{"compound": "NbCo4Pt", "space_group": "F-43m", "method": "DFT-LDA", "average DOS within approximately ±0.2 eV of the Fermi level [states/eV per atom]": 1.735, "spin polarization ratio near the Fermi energy [%]": -63.00, "maximum local spin moment [μ_B]": 0.999}
{"compound": "MgY2", "space_group": "I4/mmm", "system": "+1.5% biaxial strain in the (100) plane", "method": "r²SCAN", "average DOS within approximately ±0.2 eV of the Fermi level [states/eV per atom]": 1.340, "mean magnitude of the group velocity on the Fermi surface [10⁵ m/s]": 2.178, "energy relative to the unstrained structure [meV atom⁻¹]": 2.717, "average in-plane normal stress (+ tensile, − compressive) [GPa]": 0.917}
{"compound": "Ca5Pt4", "space_group": "C2/m", "system": "biaxially strained by +2.25% in the (001) plane", "method": "r²SCAN", "remark": "doubtful: the k-mesh, or the interpolation on it, may be too coarse", "average DOS within approximately ±0.2 eV of the Fermi level [states/eV per atom]": 0.261}
{"compound": "WV2S2Se4", "space_group": "P3m1", "method": "GGA-PBEsol", "average DOS within approximately ±0.2 eV of the Fermi level [states/eV per atom]": 0.325, "spin polarization ratio near the Fermi energy [%]": -5.96, "maximum local spin moment [μ_B]": 0.750}
{"compound": "AgCu3Ga3", "space_group": "I4mm", "system": "in the unit cell of AgCu3Al3", "method": "GGA-PBEsol", "remark": "doubtful", "average DOS within approximately ±0.2 eV of the Fermi level [states/eV per atom]": 0.280}
{"compound": "Hf3Pb", "space_group": "Pm-3n", "method": "HSE03", "average DOS within approximately ±0.2 eV of the Fermi level [states/eV per atom]": 1.005}
{"compound": "VRh", "space_group": "P4/mmm", "method": "GGA-PBEsol", "average DOS within approximately ±0.2 eV of the Fermi level [states/eV per atom]": 1.075, "mean magnitude of the group velocity on the Fermi surface [10⁵ m/s]": 4.447}
{"compound": "Y2MnAl4Ge2", "space_group": "I4/mmm", "method": "r²SCAN", "average DOS within approximately ±0.2 eV of the Fermi level [states/eV per atom]": 0.347, "spin polarization ratio near the Fermi energy [%]": -29.46, "maximum local spin moment [μ_B]": 2.018}
{"compound": "Ge2Sn3C3", "space_group": "Pm", "system": "under uniaxial strain of +1.5% in the [100] direction, other dimensions fixed", "method": "TASK", "average DOS within approximately ±0.2 eV of the Fermi level [states/eV per atom]": 0.033}
{"compound": "CoPt", "space_group": "Pnma", "method": "MS-B86bl", "average DOS within approximately ±0.2 eV of the Fermi level [states/eV per atom]": 0.674, "spin polarization ratio near the Fermi energy [%]": -48.57, "maximum local spin moment [μ_B]": 2.069, "experiment": "CoPt (CuAuI type, P4/mmm): ordered moment 1.6 μB (for Co, ordered)"}
{"compound": "MnPd8", "space_group": "I4/mmm", "system": "ε_biax = -1.5% in the (110) plane, all other strains zero", "method": "HSE12", "average DOS within approximately ±0.2 eV of the Fermi level [states/eV per atom]": 0.361, "spin polarization ratio near the Fermi energy [%]": -57.02, "maximum local spin moment [μ_B]": 4.442}
{"compound": "YCuO3", "space_group": "R-3c", "system": "biaxially strained by +1.6% in the (0001) plane", "method": "GGA-PBEsol", "average DOS within approximately ±0.2 eV of the Fermi level [states/eV per atom]": 0.262, "energy relative to the unstrained structure [meV atom⁻¹]": 5.183, "average in-plane normal stress (+ tensile, − compressive) [GPa]": 5.295}